transition-state theory on r²SCAN+rVV10 gives the reaction [C2H3O2]* + HfCpCl3 → Cl* + [C2H3O2]Hf(C5H5)Cl2 (HfCpCl3 = trichloro(cyclopentadienyl)hafnium) at a full inhibitor layer of acetic acid (bound by AcOH + OH* → C2H3O2* + H2O; 3.4 per nm²) on amorphous SiO₂ with 4.1 OH per 100 Å² of surface (1.45 nm² slab cell, gas phase at 10 Pa) (remark: not checked against measurements; one patch of a glass that a learned potential made; the slab has a lower form; with estimated vibrations) an Ea,des of the gaseous product at 250 °C (Arrhenius) of 0.98 eV, a log10 of the pre-exponential of the product desorption step in s⁻¹ at 250 °C of 19.8 and a base-10 logarithm of the product desorption rate constant in s⁻¹ at 250 °C of 10.4.